First-principles data

Within r2SCAN+D3(BJ), In2Al3P4Sb in R3m is found to have a calculated bandgap energy of 0.92 eV.